First-principles data

Q: What does r²SCAN give for Al1 B4 Fe2 V1 (space group Pmmm)?
A: The net spin moment is 0.00 μB/atom.

Task: estimate the HSE06 result for thorium titanate (space group C2/m).
Answer: net spin moment 0.00 μB/atom

Q: What does r²SCAN give for cadmium selenide (space group P3221)?
A: The net spin moment is 0.00 μB/atom.

Q: What does r²SCAN give for Al3 O7 Pr1 Sr1 (space group Cmm2) (remark: 4f moments left out)?
A: The net spin moment is 0.00 μB/atom.